Calculated properties

Task: estimate the r2SCAN result for N<sub>O</sub>-Ta<sub>Hf</sub> in monoclinic HfO<sub>2</sub> (charge 0, on the O site with 4 Hf at 2.14 to 2.25 Å).
Answer: QTAIM charge of a single Hf atom 3.0 Å away from the defect centre 2.63 e, QTAIM charge of a single O atom 3.1 Å away from the defect centre -1.28 e, QTAIM charge of a single O atom 3.2 Å away from the defect centre -1.29 e, mean Bader charge per atom for 2 O atoms lying 3.3 Å from the defect center -1.29 e, QTAIM charge of a single O atom 3.4 Å away from the defect centre -1.35 e and QTAIM charge of a single O atom 3.7 Å away from the defect centre -1.35 e